First-principles data

crystal, space group, system, method, result
SnSi₄CGe₄, Cm, -, revTPSS, electronic density of states near the Fermi level (within about 0.4 eV) 0.109 states/eV per atom
HgMg₄Te₅, I4̄, -, r2SCAN, ΔEf -0.88 eV per atom
MnBi₂S₄, R3̄m, "isolated sheet, 1L nanosheet", LDA, EA 4.94 eV
RuNiGaAl, P4mm, -, PBEsol, ΔEf -0.54 eV per atom